## gaseous IrF(CO)3⁻, doublet, anion of: tricarbonylfluoroiridium
ωB97X-D3(BJ) results
max. bond angle C-Ir-F: 180 °

## amorphous mixed oxide of indium, gallium and zinc in the atomic proportions 1:1:4, O atom (neighbours Ga at 1.92 Å (which has 4 O), Zn at 1.98 Å (3 O), In at 2.13 Å (5 O); 2.26 Å from the defect) at an O vacancy holding one H (charge 0; as H on metal; the missing O was bonded to 2 Ga and 2 Zn; nearest metals Zn at 1.4 Å, Ga at 1.9 Å, Ga at 2.3 Å, Zn at 2.6 Å and Zn at 3.0 Å)
LAK on r2SCAN geometries results
remark: not checked against measurements; a learned potential made the glass; this form is never the stable one in HSE06
¹⁷O a_iso: -19.0 MHz
principal value of A(¹⁷O) with the smallest magnitude: -7.0 MHz
principal value of A(¹⁷O) with the second-largest magnitude: -7.9 MHz
principal ¹⁷O HFCC (largest in magnitude): -42.3 MHz

## adsorbed AlF₂ on Al/Co-terminated CoAl(110)
r2SCAN+rVV10//rev-vdW-DF2 results
remark: the same calculation in rev-vdW-DF2 missed its lab check; the slab's lower magnetic state isn't used
formation energy E_f with respect to solid aluminum and gaseous HF and H₂: -4.35 eV

## parallel two-layer InSe with the top layer sliding from BccB to CaaC over an AbbA bottom layer, ε_xx = ε_yy = -1%, atomic planes listed from the bottom, A/B/C for anions and a/b/c for cations
r2SCAN+rVV10 results
remark: not checked against measurements
E_DW (shear wall, FK model): 0.641 eV/nm
γ_DW (tensile, Frenkel-Kontorova): 1.085 eV/nm
width of a tensile domain wall in the Frenkel–Kontorova model: 6.31 nm

## gaseous GaMe(nPr), name: methyl(propyl)gallium
B2GP-PLYP-D3(BJ)//ωB97X-D3(BJ) results
remark: not checked against measurements
VIE: 6.75 eV
IP_ad: 5.70 eV
VEA: 0.52 eV
EA (adiabatic): 0.98 eV
vertical detachment energy of the anion: 1.27 eV

## amorphous Si3N4 with 4.3 NH2 and 4.3 NH per nm², reaction N-[C4H8O]* + Hf(NEtMe)4 → N-Hf(NEtMe)3* + [C4H8O]NEtMe* (Hf(NEtMe)4 = tetrakis(ethylmethylamido)hafnium) at a full inhibitor layer of butanal (bound by butanal → C4H8O*; 0.9 per nm²), 1.16 nm² cell, gas at 10 Pa
transition-state theory on HSE06-D3(BJ)//r2SCAN+rVV10 results
remark: not checked against measurements; an unconfirmed saddle; crowded by its periodic images; its edge-sharing tetrahedra may be unusually reactive; one patch of a glass that a learned potential made; the product can fall back, so it assumes a further step that takes 1 s; the slab has a lower form; with estimated vibrations
log10(r_net / s⁻¹) per site at 150 °C, competing reactions neglected: -24.1
log10(r_net / s⁻¹) per site at 250 °C, competing reactions neglected: -20.5
log10(r_net / s⁻¹) per site at 350 °C, competing reactions neglected: -18.1

## low quartz (SiO₂), point defect Ga_Si, charge -1, atom: Si with 4 O at 1.58 to 1.63 Å, 3.1 Å from the defect
r2SCAN ΔSCF results
remark: such values missed their lab check; the frozen core may make Si's shifts 10 to 20% too large
ΔBE(Si 2p) vs. defect-free bulk: -1.38 eV
initial-state contribution to the Si 2p core-level shift relative to the perfect crystal: -1.32 eV
core-hole screening component of the silicon 2p XPS chemical shift vs. the defect-free crystal: -0.06 eV

## reaction RuCp2* + H* → Ru(Cp)* + CpH* on Al-terminated RuAl(100)
rev-vdW-DF2 results
remark: this method missed its lab check; the path may rise further; only an estimate, as no saddle converged
activation barrier with respect to the separately adsorbed reactants: 1.71 eV

## gaseous MnI3, name: manganese triiodide
CCSD(T)//ωB97X-D3(BJ) results
remark: not checked against measurements; probably a little low, as the bonds to iodine come out too short
VEA: 3.38 eV

## clean MgO(100), surface Mg atom (bonded to 5 O, and to N of the adsorbate; 0.1 Å above the adsorbate-free surface's top heavy atom) beside intact adsorbed SiMe3(NMe2), at a coverage of 0.71/nm²
r2SCAN+rVV10 results
shortest Mg–O bond: 2.12 angstrom
length of the longest magnesium–oxygen bond: 2.23 angstrom
bond length between surface Mg and adsorbate N: 2.46 angstrom

## amorphous mixed oxide of indium, gallium and zinc in the atomic proportions 1:1:2, H atom (of a hydroxyl; nearest O at 0.995 and 1.81 Å; its O has Ga at 1.93 Å (which has 4 O), Zn at 2.06 Å (4 O), Zn at 2.23 Å (5 O)) at an O vacancy holding two H (charge +2; as one H on metal and a hydroxyl; the missing O was bonded to 1 In, 1 Ga and 2 Zn; nearest metals In at 2.0 Å, Zn at 2.2 Å, Zn at 2.4 Å, Ga at 2.6 Å and Zn at 3.5 Å)
HSE06 on r2SCAN geometries results
remark: such values missed their lab check, which had only other elements; a learned potential made the glass; includes a lasting rearrangement of the glass
C_Q(²H): 0.209 MHz
quadrupole asymmetry parameter η: 0.04

## bare NiAl(110), O atom (bonded to H and C, and to Al of the surface) of intact adsorbed CF3COOH, coverage 1.08 per nm²
r2SCAN ΔSCF on r2SCAN+rVV10 geometries results
remark: not checked against measurements
XPS chemical shift of O 1s vs. O bonded to H and C in the free CF₃COOH molecule, corrected by adding the adsorbate-free surface's work function: -3.60 eV
initial-state part of the O 1s shift (relative to O bonded to H and C in gaseous CF3COOH, after adding the adsorbate-free surface's work function): -0.26 eV
final-state (screening) part of the O 1s shift (relative to O bonded to H and C in gaseous CF3COOH, after adding the adsorbate-free surface's work function): -3.34 eV